Within PET-OMat-S (machine-learned potential), ordered ZnS$_{0.25}$Se$_{0.75}$ (Amm2) (ε_[010] = -1.5%, uniaxial) is found to have a volume of 22.6 Å³/atom.

Within EAM (force field), TiMo$_3$ (Fm$\bar{3}$m) (+3% (111) biaxial strain) is found to have a volume of 16.7 Å³/atom.